Relaxed structures from a DFT study of a Ge vacancy near the interface of pseudomorphic Ge on Si(001)

They can include metastable forms and reference structures, such as a clean host or a free molecule. Learned potentials proposed many of the starting structures, and made any amorphous part.

A periodic cell (Ge239Si240, charge -2), relaxed in HSE06:
479
Lattice="12.174 12.174 0 -12.174 12.174 0 0 0 33.8162" pbc="T T T"
Ge -0.611 1.826 0.704
Ge 3.042 3.043 0.704
Ge -1.827 5.478 0.704
Ge 1.826 6.695 0.704
Ge -6.697 7.912 0.704
Ge 5.478 7.914 0.704
Ge -3.044 9.13 0.702
Ge 9.131 9.132 0.704
Ge 0.61 10.348 0.7
Ge -7.914 11.563 0.704
Ge 4.26 11.568 0.704
Ge -4.264 12.783 0.7
Ge 7.913 12.785 0.705
Ge -0.609 14.001 0.702
Ge 3.043 15.219 0.704
Ge -5.479 16.436 0.704
Ge 6.696 16.437 0.703
Ge -1.826 17.654 0.704
Ge 1.824 18.868 0.703
Ge 0.608 22.521 0.705
Ge -0.002 -0.001 2.17
Ge -1.22 3.651 2.171
Ge 2.434 4.869 2.171
Ge -6.088 6.088 2.172
Ge 6.086 6.088 2.171
Ge -2.436 7.304 2.17
Ge 1.217 8.523 2.168
Ge -7.305 9.736 2.171
Ge 4.87 9.742 2.169
Ge -3.656 10.956 2.165
Ge 8.522 10.958 2.17
Ge 0.002 12.175 2.166
Ge -8.524 13.389 2.169
Ge 3.652 13.395 2.171
Ge -4.87 14.608 2.168
Ge 7.306 14.613 2.171
Ge -1.218 15.827 2.169
Ge 2.434 17.044 2.172
Ge -2.434 19.48 2.171
Ge 1.214 20.692 2.17
Ge -3.044 3.042 3.638
Ge 0.606 4.259 3.632
Ge 4.26 5.479 3.632
Ge -4.261 6.695 3.634
Ge -0.609 7.913 3.63
Ge 3.043 9.134 3.629
Ge -5.477 10.343 3.632
Ge 6.696 10.351 3.631
Ge -1.827 11.566 3.621
Ge 10.347 11.566 3.635
Ge -10.349 12.78 3.631
Ge 1.823 12.789 3.632
Ge -6.697 13.997 3.629
Ge 5.479 14.008 3.631
Ge -3.044 15.218 3.63
Ge 0.607 16.436 3.634
Ge 4.26 17.653 3.635
Ge -4.26 18.873 3.632
Ge -0.61 20.089 3.638
Ge 3.041 21.297 3.631
Ge 1.215 2.432 5.095
Ge -3.652 4.87 5.1
Ge 0 6.087 5.093
Ge 3.652 7.309 5.091
Ge -4.867 8.519 5.101
Ge 7.305 8.526 5.095
Ge -1.224 9.742 5.087
Ge -9.745 10.948 5.09
Ge 2.434 10.962 5.091
Ge -6.088 12.169 5.09
Ge 6.091 12.183 5.09
Ge -2.43 13.389 5.087
Ge 9.739 13.388 5.103
Ge 1.213 14.612 5.101
Ge -7.305 15.822 5.091
Ge 4.867 15.829 5.101
Ge -3.654 17.044 5.092
Ge -0.002 18.261 5.1
Ge 3.653 19.476 5.101
Ge -1.219 21.917 5.103
Ge 0.599 10.359 6.545
Ge -7.917 11.55 6.546
Ge 4.263 11.581 6.546
Ge -4.254 12.773 6.545
Ge -0.607 1.822 6.566
Ge 3.042 3.041 6.555
Ge -1.823 5.479 6.562
Ge 1.826 6.698 6.553
Ge -6.692 7.907 6.566
Ge 5.478 7.916 6.555
Ge -3.037 9.125 6.564
Ge 9.127 9.135 6.566
Ge 7.913 12.778 6.568
Ge -0.617 14.006 6.565
Ge 3.038 15.224 6.565
Ge -5.48 16.433 6.553
Ge 6.696 16.434 6.565
Ge -1.831 17.652 6.562
Ge 1.824 18.87 6.565
Ge 0.607 22.527 6.568
Ge 0.003 0.003 8.041
Ge -1.209 3.654 8.024
Ge 2.444 4.873 8.014
Ge -6.08 6.084 8.035
Ge 6.076 6.084 8.014
Ge -2.419 7.303 8.034
Ge 1.208 8.535 8.001
Ge -7.306 9.735 8.024
Ge 4.876 9.758 8.002
Ge -3.651 10.953 8.022
Ge 8.518 10.954 8.041
Ge -0.003 12.178 8.022
Ge -8.529 13.373 8.002
Ge 3.652 13.397 8.023
Ge -4.862 14.597 8.001
Ge 7.309 14.609 8.028
Ge -1.235 15.828 8.034
Ge 2.426 17.047 8.035
Ge -2.445 19.477 8.024
Ge 1.211 20.696 8.028
Ge 3.035 9.166 9.439
Ge -6.689 13.965 9.439
Ge -3.033 3.043 9.489
Ge 0.621 4.266 9.483
Ge 4.26 5.479 9.488
Ge -4.245 6.691 9.497
Ge -0.585 7.913 9.498
Ge -5.478 10.341 9.486
Ge 6.685 10.336 9.5
Ge -1.827 11.566 9.488
Ge 10.347 11.566 9.505
Ge -10.339 12.794 9.5
Ge 1.824 12.79 9.486
Ge 5.482 13.998 9.489
Ge -3.069 15.219 9.498
Ge 0.591 16.441 9.498
Ge 4.26 17.653 9.495
Ge -4.275 18.866 9.483
Ge -0.621 20.088 9.489
Ge 3.038 21.307 9.489
Ge 3.637 7.355 10.892
Ge 2.438 10.965 10.944
Ge -6.092 12.166 10.944
Ge -7.291 15.776 10.891
Ge 1.254 2.464 10.963
Ge -3.616 4.868 10.963
Ge 0.05 6.089 10.962
Ge -4.868 8.518 10.952
Ge 7.266 8.493 10.964
Ge -1.209 9.742 10.952
Ge -9.746 10.956 10.957
Ge 6.092 12.175 10.957
Ge -2.445 13.389 10.953
Ge 9.764 13.407 10.965
Ge 1.214 14.613 10.953
Ge 4.883 15.826 10.955
Ge -3.705 17.043 10.963
Ge -0.038 18.263 10.963
Ge 3.637 19.479 10.955
Ge -1.243 21.898 10.965
Ge -0.568 1.851 12.422
Ge 3.091 3.097 12.424
Ge -1.774 5.484 12.421
Ge 1.897 6.689 12.422
Ge -6.705 7.916 12.412
Ge 5.429 7.859 12.425
Ge -3.039 9.13 12.413
Ge 9.088 9.106 12.422
Ge 0.623 10.338 12.417
Ge 4.27 11.548 12.418
Ge -7.924 11.583 12.418
Ge -4.277 12.794 12.417
Ge 7.931 12.785 12.414
Ge -0.615 14.001 12.413
Ge 3.051 15.216 12.412
Ge -5.552 16.443 12.423
Ge 6.72 16.438 12.413
Ge -1.88 17.647 12.421
Ge 1.8 18.867 12.413
Ge 0.589 22.52 12.414
Ge -0.984 3.731 13.893
Ge 2.968 5.052 13.902
Ge 5.548 5.904 13.905
Ge -6.079 6.09 13.87
Ge -2.408 7.31 13.875
Ge 1.276 8.525 13.879
Ge -7.342 9.737 13.87
Ge 4.829 9.705 13.881
Ge 8.509 10.949 13.878
Ge -3.668 10.957 13.868
Ge -12.163 12.182 13.878
Ge 0.014 12.175 13.868
Ge -8.483 13.426 13.88
Ge 3.688 13.394 13.87
Ge -4.93 14.606 13.879
Ge 7.401 14.637 13.877
Ge -1.246 15.822 13.876
Ge 2.425 17.041 13.87
Ge -2.671 19.4 13.894
Ge 1.119 20.668 13.877
Ge -2.894 3.091 15.315
Ge 0.958 4.377 15.33
Ge -4.245 6.701 15.324
Ge -0.565 7.909 15.323
Ge 6.673 10.321 15.321
Ge -5.507 10.361 15.332
Ge -1.827 11.566 15.325
Ge 10.347 11.566 15.322
Ge -10.327 12.81 15.321
Ge 1.854 12.771 15.332
Ge 5.539 14.012 15.321
Ge -3.089 15.223 15.323
Ge 0.592 16.43 15.325
Ge 4.26 17.653 15.323
Ge -4.612 18.754 15.33
Ge -0.76 20.04 15.315
Ge 2.981 21.294 15.321
Ge 3.089 9.003 15.418
Ge -6.743 14.128 15.418
Ge 3.776 6.931 16.611
Ge -7.428 16.201 16.611
Ge 1.311 2.474 16.807
Ge -3.61 4.878 16.784
Ge 0.104 6.113 16.808
Ge -4.871 8.528 16.784
Ge 7.209 8.483 16.808
Ge -1.202 9.735 16.782
Ge 2.456 10.917 16.769
Ge -9.75 10.967 16.784
Ge -6.11 12.215 16.769
Ge 6.096 12.164 16.784
Ge -2.452 13.396 16.782
Ge 9.775 13.406 16.786
Ge 1.218 14.603 16.784
Ge 4.885 15.826 16.784
Ge -3.757 17.018 16.808
Ge -0.044 18.253 16.784
Ge 3.636 19.479 16.784
Ge -1.254 21.899 16.786
Si -0.563 1.853 18.17
Si -1.768 5.484 18.169
Si 1.945 6.742 18.181
Si -6.701 7.914 18.184
Si 5.357 7.878 18.177
Si -3.036 9.131 18.185
Si 9.083 9.105 18.17
Si 0.625 10.348 18.191
Si -7.914 11.573 18.19
Si 4.26 11.559 18.19
Si -4.279 12.783 18.192
Si 7.928 12.788 18.176
Si -0.618 14 18.185
Si 3.048 15.217 18.184
Si -9.01 15.254 18.177
Si -5.598 16.389 18.182
Si 6.72 16.437 18.179
Si -1.885 17.647 18.169
Si 1.8 18.869 18.179
Si 0.592 22.517 18.176
Si 0.008 0.009 19.526
Si -1.197 3.658 19.538
Si 2.444 4.873 19.529
Si -6.08 6.087 19.531
Si 6.076 6.084 19.53
Si -2.41 7.303 19.528
Si 1.236 8.517 19.541
Si -7.307 9.743 19.536
Si 4.862 9.724 19.538
Si 8.512 10.948 19.526
Si -3.653 10.957 19.535
Si -0.001 12.174 19.535
Si -8.516 13.408 19.538
Si 3.653 13.389 19.536
Si -4.889 14.614 19.541
Si 7.312 14.608 19.536
Si -1.244 15.829 19.528
Si 2.426 17.045 19.531
Si -2.457 19.473 19.538
Si 1.208 20.698 19.536
Si -3.032 3.046 20.888
Si 0.628 4.267 20.895
Si 4.26 5.479 20.898
Si -4.246 6.695 20.884
Si -0.594 7.92 20.896
Si 3.041 9.144 20.911
Si -5.477 10.346 20.896
Si 6.685 10.349 20.891
Si -1.827 11.566 20.897
Si 10.347 11.566 20.877
Si -10.339 12.783 20.89
Si 1.824 12.786 20.896
Si -6.695 13.987 20.911
Si 5.481 14 20.893
Si -3.059 15.211 20.897
Si 0.593 16.436 20.884
Si 4.26 17.653 20.886
Si -4.282 18.864 20.895
Si -0.622 20.086 20.888
Si 3.04 21.305 20.893
Si 1.218 2.433 22.25
Si -3.647 4.87 22.247
Si -4.863 8.518 22.248
Si 7.302 8.524 22.25
Si 9.74 13.389 22.245
Si 1.21 14.613 22.248
Si 4.868 15.827 22.248
Si -0.006 18.262 22.247
Si 3.652 19.478 22.248
Si -1.22 21.917 22.245
Si 0.004 6.089 22.252
Si 3.652 7.306 22.255
Si -1.218 9.739 22.255
Si -9.742 10.957 22.253
Si 2.432 10.964 22.263
Si -6.086 12.167 22.263
Si 6.088 12.174 22.253
Si -2.436 13.392 22.255
Si -7.306 15.826 22.255
Si -3.657 17.043 22.252
Si -0.607 1.823 23.606
Si -1.823 5.481 23.608
Si 1.827 6.699 23.613
Si -6.693 7.911 23.605
Si 5.476 7.917 23.611
Si -3.043 9.132 23.613
Si 9.128 9.134 23.606
Si 0.606 10.352 23.616
Si -7.915 11.56 23.614
Si 4.261 11.572 23.614
Si -4.259 12.779 23.616
Si 7.914 12.786 23.608
Si -0.61 13.999 23.613
Si -9.13 15.215 23.611
Si 3.04 15.22 23.605
Si -5.481 16.433 23.613
Si 6.697 16.436 23.605
Si -1.831 17.651 23.608
Si 1.823 18.869 23.605
Si 0.606 22.52 23.608
Si -1.218 3.651 24.964
Si 2.434 4.869 24.967
Si -6.087 6.087 24.965
Si 6.086 6.089 24.967
Si -2.435 7.304 24.968
Si 1.216 8.523 24.97
Si -7.305 9.735 24.969
Si 4.869 9.742 24.969
Si -3.653 10.955 24.974
Si 8.522 10.959 24.967
Si -0.001 12.176 24.974
Si 12.172 12.173 24.967
Si -8.523 13.389 24.969
Si 3.651 13.397 24.969
Si -4.87 14.608 24.97
Si 7.306 14.611 24.966
Si -1.219 15.827 24.968
Si 2.433 17.045 24.965
Si -2.436 19.481 24.964
Si 1.215 20.694 24.966
Si -3.043 3.045 26.325
Si 0.608 4.26 26.324
Si 4.26 5.479 26.325
Si -4.261 6.696 26.325
Si -0.609 7.914 26.328
Si 3.043 9.133 26.327
Si -5.48 10.347 26.329
Si 6.696 10.351 26.326
Si -1.827 11.566 26.33
Si 10.347 11.566 26.326
Si -10.349 12.781 26.326
Si 1.827 12.784 26.329
Si -6.697 13.999 26.327
Si 5.479 14.004 26.325
Si -3.044 15.217 26.327
Si 0.608 16.435 26.325
Si 4.26 17.653 26.323
Si -4.261 18.871 26.324
Si -0.611 20.086 26.325
Si 3.042 21.302 26.325
Si 1.216 2.434 27.683
Si -3.652 4.871 27.684
Si -0.001 6.086 27.683
Si 3.652 7.305 27.684
Si -4.871 8.521 27.685
Si 7.305 8.523 27.683
Si -1.218 9.739 27.686
Si -9.741 10.955 27.683
Si 2.436 10.958 27.686
Si -6.089 12.174 27.686
Si 6.087 12.177 27.683
Si -2.436 13.392 27.686
Si 9.739 13.393 27.683
Si 1.217 14.61 27.685
Si -7.305 15.827 27.684
Si 4.87 15.828 27.683
Si -3.653 17.045 27.683
Si -0.001 18.261 27.684
Si 3.651 19.477 27.684
Si -1.218 21.913 27.683
Si -0.61 1.827 29.042
Si 3.042 3.044 29.041
Si -1.827 5.479 29.042
Si 1.826 6.696 29.042
Si -6.697 7.913 29.042
Si 5.478 7.914 29.041
Si -3.044 9.131 29.043
Si 9.13 9.131 29.042
Si 0.609 10.348 29.044
Si -7.916 11.565 29.043
Si 4.262 11.567 29.043
Si -4.263 12.783 29.044
Si 7.913 12.784 29.042
Si -0.609 14.001 29.043
Si 3.044 15.219 29.042
Si -5.479 16.436 29.042
Si 6.695 16.436 29.042
Si -1.827 17.652 29.042
Si 1.825 18.869 29.042
Si 0.608 22.521 29.042
Si -0.001 0 30.4
Si -1.218 3.653 30.4
Si 2.434 4.87 30.4
Si -6.088 6.088 30.401
Si 6.086 6.088 30.4
Si -2.435 7.305 30.401
Si 1.218 8.522 30.401
Si -7.306 9.739 30.401
Si 4.871 9.74 30.4
Si -3.654 10.957 30.401
Si 8.521 10.957 30.4
Si 0 12.174 30.401
Si -8.524 13.392 30.4
Si 3.653 13.393 30.401
Si -4.871 14.61 30.401
Si 7.304 14.61 30.4
Si -1.219 15.826 30.401
Si 2.434 17.044 30.401
Si -2.436 19.479 30.4
Si 1.216 20.695 30.4
Si -3.044 3.044 31.759
Si 0.608 4.261 31.76
Si 4.26 5.479 31.759
Si -4.262 6.697 31.759
Si -0.609 7.913 31.76
Si -9.132 9.13 31.76
Si 3.044 9.131 31.759
Si -5.48 10.348 31.759
Si 6.696 10.349 31.761
Si -1.827 11.566 31.759
Si 10.347 11.566 31.759
Si -10.35 12.782 31.761
Si 1.826 12.784 31.759
Si -6.698 14.001 31.759
Si 5.478 14.002 31.76
Si -3.045 15.218 31.76
Si 0.608 16.435 31.759
Si 4.26 17.653 31.76
Si -4.261 18.87 31.76
Si -0.609 20.087 31.759
Si 1.216 2.435 33.114
Si -3.653 4.871 33.112
Si -0.001 6.087 33.114
Si 3.652 7.305 33.114
Si -4.871 8.522 33.113
Si 7.305 8.522 33.114
Si -1.218 9.74 33.112
Si -9.741 10.956 33.114
Si 2.436 10.957 33.112
Si -6.09 12.174 33.112
Si 6.087 12.176 33.114
Si -2.436 13.392 33.112
Si 9.738 13.392 33.113
Si 1.217 14.61 33.113
Si -7.306 15.827 33.114
Si 4.87 15.827 33.114
Si -3.653 17.045 33.114
Si -0.001 18.26 33.112
Si 3.651 19.478 33.114
Si -1.218 21.913 33.113
